Zr₆AlGaP in P-6 | N12 | mean density of states in a window of roughly ±0.4 eV centred on E_F 0.978 states/eV per atom | enthalpy of mixing ΔH_mix from the P-62m end members Zr₆Al₂P and Zr₆Ga₂P 0.488 meV atom⁻¹
Al2Si2O7, (010) film, about 12 Å thick (on the ordered crystal's own axes), with In for the outermost Al | HSE06 | theoretical band gap E_g 4.35 eV